Formula, Space group, System, Theory, Remark, Result
GaN (gallium nitride), -, "aluminum replacing gallium complexed with zinc replacing gallium (AlGa–ZnGa), charge 0, spin 1/2, about C1 symmetry, nucleus: Ga with 4 N at 1.93 to 1.96 Å, 1.95 Å from the atom with the most spin, the 3rd highest in isotropic coupling's size of 3 such", HSE06, -, CQ(⁶⁹Ga) 13.6 MHz; EFG asymmetry (Vxx − Vyy)/Vzz 0.34; Voronoi spin population of the atom -0.005 electrons; Ns↑ − Ns↓ in the atom's PAW sphere -0.005 electrons; p-orbital spin population in the atom's PAW sphere -0.007 electrons; Nd↑ − Nd↓ in the atom's PAW sphere 0.007 electrons
O_1 on Ag(100), -, -, PBEsol, the same calculation in r2SCAN+rVV10 missed its lab check on barriers, lowest-barrier direction's hop activation energy 0.745 eV
O vacancy near the amorphous SiO2/β-Ga2O3(-201) interface, -, "a-SiO2 side, 0.4 Å from interface 2, local coordination 2 Ga + 1 Si", HSE06, one site in one model, "net spin moment, q = 0 0.00 μB; nearest Ga–Ga spacing across the vacancy for q = 0 3.39 Å"
α-cristobalite SiO2(101) surface with 4.9 single silanol groups per nm², -, "band of the rock of CH3 bonded to C (mixed with the wag of CH2 bonded to C and Zn; C-C stretch of CH3 bonded to C; the lower in wavenumber of 2 such; one mode per cell) at the reacting site after the step O-SiMe3* + ZnEt2 → O-ZnEt* + SiMe3Et (earlier: SiMe3(NMe2) binds at O-H and loses NMe2 as HNMe2), 1.6 nm² surface cell", PBEsol, such values missed their lab check in r2SCAN+rVV10; the product may have lower forms, harmonic frequency ω 941 cm^-1
monoclinic HfO2, P21/c, "S on O's site next to S on O's site, charge -1, spin 1/2, on the O site with 3 Hf at a mean 2.08 Å and the O site with 3 Hf at a mean 2.08 Å, about C1 symmetry, nucleus: Hf with 7 O at 2.04 to 2.20 Å, 4.02 Å from the atom with the most spin", r2SCAN on HSE06 geometries, -, Voronoi spin population of the atom 0.018 electrons
H at an interstitial site in amorphous In-Zn oxide (In:Zn = 5:1 at. ratio), -, "simulation cell of 174 atoms, sample ID 7, Fermi level at the conduction band bottom, energies vs. ½H2", DD-PBE0, a learned potential made the glass; not checked against measurements, minimum formation energy across sites in the -1 charge state (O–H configuration with two electrons trapped nearby) 0.30 eV
a-InGaZnO4 (6.9 OH/nm²), -, "band of the Ti-O stretch of O bonded to Ga and Ti (one mode per cell) at the reacting site after the step O-H* + TiCl4 → O-TiCl3* + HCl, 1.2 nm² surface cell", PBEsol, "one small patch, and a learned potential made the glass; the product may have lower forms", mean length of the bonds involved in the stretch 1.721 Å
P-4m2 phase of Si3Ge with vanadium substituted for 2.08% of its silicon atoms (7.5×10²⁰ dopants per cm³), -, "ordered (non-random) alloy, ordered array of neutral dopants, site adjacent to 2 Si and 2 Ge atoms, undoped-host r2SCAN cell, site point group C2v, SOC off", HSE06 on r2SCAN geometries, "not checked against measurements; another form is close in energy, and other methods may prefer it", mean energy of the minority-spin V d level in the conduction band relative to the VBM 2.02 eV; bottom of the minority-spin vanadium d level in the conduction band above the valence band edge 1.41 eV; maximum energy of the minority-spin V d level within the conduction band above the VBM 2.63 eV; occupancy of the minority-spin V d level in the conduction band 0.0 %; V character of the minority-spin V d resonance in the conduction band 41 %
Si4O5N2 on Si(001), -, Si atom (bonded to 2 O at 1.62 to 1.67 Å and 1 N at 1.75 Å; 1.4 Å from the defect's centre; 3.4 Å into the amorphous Si4O5N2 from the interface) at an O vacancy (charge 0; 4.7 Å into the amorphous Si4O5N2 from the interface) in a stack, HSE06, one small model of the interface, ground-state IAO charge of Si 1.27 e
amorphous In-Ga-Zn oxide (In:Ga:Zn = 4:1:1), -, "In atom (bonded to 6 O at 2.09 to 2.26 Å), defect-free, quenched sample 6", r2SCAN with semicore states, "such values missed their lab check, which had only other elements; a learned potential made the glass; the sign means little, as η is near 1", quadrupole coupling constant C_Q of ¹¹⁵In -159 MHz
monoclinic zirconium dioxide, No. 14, "carbon interstitial (C_i), μ_tot(q = +2) = 0 μB, μ_tot(q = +1) = 1 μB", r2SCAN + one-dimensional multiphonon theory with HSE06 coupling, "one charge is never the lowest (negative U); the host also self-traps holes; depends on where the coupling is taken; such values missed their lab check badly, and real capture can be far faster", "direct multiphonon-emission cross section for valence-band hole capture at 300 K, q = +1 1.4e-19 cm²"
bixbyite yttria, -, "zinc replacing yttrium (ZnY), yttrium site having 6 oxygen neighbours, mean distance 2.28 Å, excess of spin-up over spin-down worth 2 μB at charge +1 and 1 μB at charge 0", DD-r2SCAN, "the same atoms are lower as another defect; the host also self-traps holes; from an extrapolated curve; such barriers missed their lab check, and real ones can be far lower", "ΔEb for hole capture, q = 0 (classical, from potential energy curves along the configuration coordinate) 0.04 eV"
ordered AlSb0.5As0.5, No. 115, "zinc replacing aluminum (ZnAl), chemically ordered alloy", DD-RSH-CAM, "spin-orbit coupling matters here, and is left out; may be too deep; not converged with the cell's size; this method missed its lab check", acceptor ionization energy (0/1-) 0.36 eV; (0/1-) CTL below the CBM 1.06 eV
polar orthorhombic Hf0.5Zr0.5O2 (space group 29) with cation-site Er at 6.25% and compensating O vacancies on 1.56% of the O sublattice, -, "(001) epitaxial film, biaxial strain of -2%, alloy modelled by one Hf15Zr15Er2O63 SQS, spatially uniform switching by oxygen transit through the metal planes, via Pbcm", r2SCAN+rVV10, 4f levels left out, volume per cation at the transition state 32.65 Å^3; computed band-gap energy (at the transition state) 3.55 eV
A-type lanthana, -, "oxygen self-interstitial complexed with the oxygen self-interstitial (O_i–O_i), charge -2, at a 6-fold site of O, C1 symmetry, local vibrational mode: the 2nd highest of 6, mostly of atoms other than the defect's O and O", RPBE at r2SCAN's lattice, "its lab check passed, but had no case like this", "harmonic vibrational frequency (70-site supercell, single k-point) 584 cm^-1"
the reaction Rh(acac)(cod)* → Rh(cod)* + acac* on Rh(211) precovered with 5.6 Al per nm², -, "1.78 nm² cell, acac: acetylacetonate, cod: 1,5-cyclooctadiene", harmonic transition-state theory on RPBE//rev-vdW-DF2, "no saddle was found on the path; may be too fast, as any rise to the separated fragments isn't counted", log₁₀ of the surface reaction probability per collision from the gas phase at 300 °C -3.0